First-principles data

ordered Mg0.5Hg0.25Cd0.25Te (I-42m)
functional: r2SCAN+rVV10
maximum directional lattice thermal conductivity at room temperature from the Boltzmann transport equation with r2SCAN: 1.81 W/(m·K)